DFT results

Cr$_{8}$Mg$_{3}$SrF$_{48}$ in P$\bar{1}$ by r2SCAN+U+rVV10 → density ρ 3.33 g/cm3, ΔE vs. competing phases 13 meV atom⁻¹
CoTa$_{2}$Si$_{2}$ in C2/m by DFT (r2SCAN) → density ρ 11.38 g/cm3, ΔE vs. competing phases 38 meV atom⁻¹, atomization energy per atom 6.56 eV/atom, electronic density of states at the Fermi level N(E$_{F}$) 0.28 per eV per atom
Co$_{15}$FeMg$_{16}$Ge$_{16}$ in I$\bar{4}$2m by DFT (r2SCAN) → density ρ 5.65 g/cm3, ΔE vs. competing phases 19 meV atom⁻¹, atomization energy per atom 3.64 eV/atom, electronic density of states at the Fermi level N(E$_{F}$) 0.42 per eV per atom
RhNi$_{3}$CaC in P6/mmm by r2SCAN+rVV10 → density ρ 7.35 g/cm3, ΔE vs. competing phases 55 meV atom⁻¹, atomization energy per atom 5.22 eV/atom, electronic density of states at the Fermi level N(E$_{F}$) 0.58 per eV per atom
Mg$_{2}$Si in Fm$\bar{3}$m by r2SCAN+rVV10 → density ρ 2.02 g/cm3, ΔE vs. competing phases -79 meV atom⁻¹, atomization energy per atom 3.02 eV/atom [experimental value: density = 1.98 g/cm³ (300 K)]
Sb$_{2}$Si$_{3}$O$_{9}$ in P6$_{3}$/m by r2SCAN+D4 → density ρ 4.15 g/cm3, ΔE vs. competing phases -6 meV atom⁻¹
Ni$_{2}$ScAs$_{2}$ in P4/nmm by DFT (r2SCAN) → density ρ 6.92 g/cm3, ΔE vs. competing phases 122 meV atom⁻¹, atomization energy per atom 4.48 eV/atom, electronic density of states at the Fermi level N(E$_{F}$) 0.57 per eV per atom
Ga$_{2}$HgO$_{4}$ in Fd$\bar{3}$m by DFT (r2SCAN) → density ρ 8.14 g/cm3, ΔE vs. competing phases 44 meV atom⁻¹, atomization energy per atom 4.03 eV/atom
Rh$_{3}$Sr$_{2}$P$_{3}$ in Immm by DFT (r2SCAN) → density ρ 6.61 g/cm3, ΔE vs. competing phases 110 meV atom⁻¹, atomization energy per atom 4.77 eV/atom, electronic density of states at the Fermi level N(E$_{F}$) 0.34 per eV per atom
SnTi$_{11}$La$_{24}$O$_{60}$ in Pm by DFT (r2SCAN) → density ρ 5.49 g/cm3, ΔE vs. competing phases 5 meV atom⁻¹, atomization energy per atom 6.95 eV/atom
Mo$_{7}$VBr$_{16}$Cl$_{8}$ in Cm by r2SCAN+U+rVV10 → density ρ 4.17 g/cm3, ΔE vs. competing phases 46 meV atom⁻¹
Ru$_{4}$Sr$_{3}$Ge$_{4}$ in I$\bar{4}$3m by DFT (r2SCAN) → density ρ 6.95 g/cm3, ΔE vs. competing phases 28 meV atom⁻¹, atomization energy per atom 4.69 eV/atom, electronic density of states at the Fermi level N(E$_{F}$) 0.37 per eV per atom